Computed values

We ran rev-vdW-DF2 on a (010)-oriented surface of Ca-Rh-Bi compound CaRhBi (Pnma) (slab thickness = 4.7 Å) and found that its work function is 3.28 eV. When a (100)-oriented surface of barium platinum silicide (BaPtSi3) (I4mm) (slab thickness = 4.4 Å) is calculated with GAM, the computed band gap is 0.00 eV. Measurements on bulk BaPtSi3 (BaNiSn3 type, I4mm) find a band gap of 0 eV (a metal, no gap). When a (100)-oriented surface of Pt-Ni compound PtNi3 (I4/mmm) (slab thickness = 9.0 Å) is calculated with optB88-vdW, the net moment is 0.60 μB per atom. When cadmium on the tin site in Sc-Al-Sn compound Sc6AlSn (P4/mmm) (substitution level 1/4) is calculated with r2SCAN meta-GGA, the lattice constant a is 4.467 Å, the lattice constant c is 8.933 Å, the mean distance from the doped site to its 12 nearest neighbours is 3.190 Å and the change in volume per atom is -0.077 %. When titanium platinum silicide (Ti2PtSi2) (P4/mbm) is calculated with HSE06 hybrid DFT (remark: doubtful: it includes the strain energy of another functional's geometry), the energy of formation is -1.00 eV per atom. When Al2Ga2PSb2As (Pmm2) is calculated with GAM, the volume is 26.6 Å³ per atom. We ran r2SCAN meta-GGA on a neutral Mg interstitial in Mg3ZnSn2O8 (Imm2) (28-atom cell, from the pure elements) and found that its defect formation energy is 2.06 eV. When a (11-20)-oriented surface of Ti-Ta-Ru-Cu compound Ti2Ta2Ru3Cu (R3m) (slab thickness = 10.9 Å) is calculated with vdW-DF2, the computed band gap is 0.00 eV. When La2Rh3Ge (P63/mmc) is calculated with DFT (PBEsol), the lowest optical phonon at the zone centre (negative if imaginary) is 45.53 cm⁻¹. We ran WC on a neutral scandium vacancy in scandium telluride (Sc2Te3) (Immm) (calculated in a cell of 45 atoms) and found that its computed gap between filled and empty levels is 0.000 eV. When neutral antisite platinum on the zinc sublattice (5-fold site) in Sr-Pt-Zn-Ga compound Sr2Pt4Zn3Ga (P-4m2) (calculated in a cell of 30 atoms) is calculated with DFT (PBEsol), the density of states within about 0.4 eV of the Fermi level is 0.350 states/eV per atom. When the Y-Pd-Zn-Cd compound Y3Pd3Zn2Cd (Amm2) is calculated with DFT (PBEsol), the density of states within about 0.4 eV of the Fermi level is 0.659 states/eV per atom and the energy of mixing from YPdZn and YPdCd in the P-62m structure is 1.429 meV/atom.